DFT results

* monoclinic HfO2, nearest-neighbor La_Hf–Y_Hf pair, charge state -1, total spin 1/2, approximate point group C1: PBEsol on HSE06 geometries (remark: this charge is never the stable one) total net spin on hafnium atoms -0.01 electrons, total net spin on lanthanum atoms 0.04 electrons, total net spin on oxygen atoms 0.97 electrons, total net spin on yttrium atoms -0.01 electrons